compound & space group & functional & remark & result \\
\hline
TmAgTe2 & I41/amd & hybrid DFT (HSE06) & 4f levels left out & calculated band gap 0.80 eV \\
K2 Mn4 S5 & C2/m & DFT (r2SCAN) & - & volume 25.4 Å³ per atom \\